[r2SCAN meta-GGA] ytterbium niobate (I41/amd): average electron effective mass = 1.03 m_0
[GFN1-xTB (tight binding)] AlB4N5 (I-4m2), under biaxial strain of -1.5% in the (100) plane (remark: doubtful): average electron effective mass = 2.19 m_0
[LAK] Ga4Al3N2As5 (Imm2): average electron effective mass = 0.13 m_0
[r²SCAN+D3(BJ)] C4H3N3 (Pc), +3% uniaxial strain along [001] (remark: doubtful): average electron effective mass = 3.32 m_0
[HSE06 hybrid DFT] chalcopyrite AgGaS2 (I-42d), +3.6% biaxial strain in the (100) plane: average electron effective mass = 0.19 m_0
[HISS] Ba2CeSnO6 (Fm-3m): average electron effective mass = 2.96 m_0
[HSE06 hybrid DFT] CsTaAs2O8 (C2/m), -1% biaxial strain in the (010) plane: average electron effective mass = 1.03 m_0
[r2SCAN meta-GGA] Li3VO4 (P2/c): average electron effective mass = 3.39 m_0
[DFT (PBEsol)] ordered In0.4Al0.6P (R3m), under biaxial strain of +1.5% in the (10-10) plane: average electron effective mass = 0.37 m_0
[r2SCAN meta-GGA] lithium arsenate (P-43n), (001) in-plane biaxial strain of +3%, no out-of-plane cell relaxation: average electron effective mass = 0.57 m_0
[rVV10] C4H9Cl2F3O3PSeSb (P21/c) (remark: doubtful): average electron effective mass = 3.10 m_0
[r²SCAN+rVV10] SnGeO3 (R-3), uniaxial ε_[11-20] = +2%, ε_⊥ = 0 (remark: doubtful): average electron effective mass = 0.86 m_0
[DFT (PBEsol)] InGa3P2As2 (P3m1): average electron effective mass = 0.06 m_0
[rVV10] C14H4S12 (P-1), under uniaxial strain of +2% in the [010] direction: average electron effective mass = 2.52 m_0
[HSE06 hybrid DFT] MgIn2HfO6 (R-3), uniaxial ε_[1-100] = -1.5%, ε_⊥ = 0: average electron effective mass = 0.36 m_0
[rVV10] POF (P21), under uniaxial strain of +1.2% in the [001] direction: average electron effective mass = 1.52 m_0